Simulation summary

r2SCAN+rVV10 gives Co(SH)S [P21/m] an electron effective mass of 0.63 mₑ.

r2SCAN+rVV10 predicts that monoclinic PoSeS [P2_1/m, monoclinic] has an electron effective mass of 0.16 mₑ.

r2SCAN gives monoclinic LiAgZrSe3 [P2_1/m, monoclinic] an electron effective mass of 1.30 mₑ.

r2SCAN+rVV10 predicts that PaNCl [Pmmn] has an electron effective mass of 3.00 mₑ.

r2SCAN+rVV10 predicts that C28H24N6 [P-1] has an electron effective mass of 3.70 mₑ.

r2SCAN predicts that tetragonal PrErCu2O2S2 [P4mm, tetragonal] has an electron effective mass of 0.38 mₑ.

r2SCAN+rVV10 predicts that Fr2TlAs [Amm2] has an electron effective mass of 0.57 mₑ.

r2SCAN+rVV10 predicts that monoclinic MgSn3Br2Cl6 [C2/m, monoclinic] has an electron effective mass of 0.76 mₑ.

r2SCAN+rVV10 gives monoclinic Y2S3 [C2/m, monoclinic] an electron effective mass of 0.47 mₑ.

r2SCAN+rVV10 predicts that orthorhombic PuI2Cl [Immm, orthorhombic] has an electron effective mass of 6.30 mₑ.

r2SCAN+rVV10 predicts that orthorhombic FrCuCm2S4 [Cmcm, orthorhombic] has an electron effective mass of 0.74 mₑ.

r2SCAN predicts that trigonal Ca3Mg2Cu2P4 [P-3m1, trigonal] has an electron effective mass of 0.68 mₑ.